Computed values

We ran BEEF-vdW on O substituting for B (next to 5 B and 1 C) in B13C2 (R-3m) (1 in 52) and found that its density of states within about 0.4 eV of the Fermi level is 0.135 states/eV per atom.
When Hf3ZrCN2 (R3m) is calculated with LDA, the density of states within about 0.4 eV of the Fermi level is 0.486 states/eV per atom.
We ran HSE03 on Zr3Pt4 (R-3) and found that its density of states within about 0.4 eV of the Fermi level is 0.489 states/eV per atom.
We ran r2SCAN on Sr-site Ca (3-fold site) in Sr5As3 (P6_3/mcm) (1 in 20) and found that its density of states within about 0.4 eV of the Fermi level is 0.244 states/eV per atom.
We ran HISS on Co substituting for Sn in Cu3Sn (P63/mmc) (1 in 6) and found that its density of states within about 0.4 eV of the Fermi level is 0.210 states/eV per atom, its spin polarisation near the Fermi level is -0.20 %, its net spin moment of the cell is 2.075 μB and its largest spin moment on one atom is 1.994 μB.
We ran r²SCAN+rVV10 on the neutral Mo vacancy (next to 3 Al, 10 Mo and 1 Ti) in TiMo6Al (C2/m) (24-atom cell) and found that its density of states within about 0.4 eV of the Fermi level is 0.749 states/eV per atom.
When BaMo3Se3 (P6_3/m) is calculated with HSE06, the density of states within about 0.4 eV of the Fermi level is 0.284 states/eV per atom.
When the neutral Cu vacancy (site 3 of 6) in Ag2Cu3In (P3m1) (48-atom cell) is calculated with HSE06, the density of states within about 0.4 eV of the Fermi level is 0.272 states/eV per atom.
We ran PBEsol on S substituting for Se in In3Se4 (P-43m) (1 in 16) and found that its density of states within about 0.4 eV of the Fermi level is 0.368 states/eV per atom.
When Sc4FeGa (C2/c) is calculated with LDA, the density of states within about 0.4 eV of the Fermi level is 1.001 states/eV per atom.
When the neutral Ag vacancy (site 3 of 3) in Ag5Al (P4/mmm) (24-atom cell) is calculated with mBEEF, the density of states within about 0.4 eV of the Fermi level is 0.288 states/eV per atom.
We ran mBEEF on IrRh3Cu3 (P6_3/m) and found that its density of states within about 0.4 eV of the Fermi level is 0.974 states/eV per atom.
We ran HSE06 on Hf2RuAl3 (R-3m) and found that its density of states within about 0.4 eV of the Fermi level is 0.544 states/eV per atom.
We ran LDA on Sn2TiS4Se2 (C2/m) and found that its density of states within about 0.4 eV of the Fermi level is 0.214 states/eV per atom.
When TiTaIr2 (P4/mmm) is calculated with r2SCAN, the density of states within about 0.4 eV of the Fermi level is 0.514 states/eV per atom.
We ran LDA on Ba-site Sr in LiBa2RuO6 (Fm-3m) (1 in 8) and found that its density of states within about 0.4 eV of the Fermi level is 0.534 states/eV per atom, its net spin moment of the cell is 0.000 μB and its largest spin moment on one atom is 0.000 μB.